{"compound": "a-SiO2 (4.1 OH/nm²)", "system": "MoO2Cl2 adsorbed on a full inhibitor layer of trimethoxy(phenyl)silane (bound by SiPh(OMe)3 + H* → SiC8H11O2* + CH4O; 2.1 per nm²), less one molecule per cell,, 1.45 nm² cell", "method": "r²SCAN+rVV10", "remark": "one patch of a glass that a learned potential made; the reference layer relaxed to a lower form; the slab has a lower form", "shortest distance from the molecule's Mo to the surface's O [Å]": 2.37, "height of the precursor's Mo above the undisturbed layer's top heavy atom [Å]": -2.9, "net Bader charge of the adsorbed molecule [e]": -0.05}
{"compound": "a-Al2O3 (7.2 OH/nm²)", "system": "MoO2Cl2 adsorbed on a full inhibitor layer of chlorotrimethylsilane (bound by SiMe3Cl + H* → SiC3H9* + HCl; 2.7 per nm²), less one molecule per cell,, 1.11 nm² cell", "method": "r²SCAN+rVV10", "remark": "one patch of a glass that a learned potential made; the slab has a lower form", "shortest distance from the molecule's Mo to the surface's O [Å]": 2.28, "shortest distance from the molecule's O to the surface's Al [Å]": 2.02, "height of the precursor's Mo above the undisturbed layer's top heavy atom [Å]": -1.4, "net Bader charge of the adsorbed molecule [e]": -0.18}